Within RPBE//rev-vdW-DF2, cyclo[C(CH3)(O)CHCHCHCH](ads) → CH3C(O)CHCHCHCH(ads) on Ru(0001) (remark: not checked against measurements) is found to have a reaction energy (each species adsorbed separately) of -0.33 eV.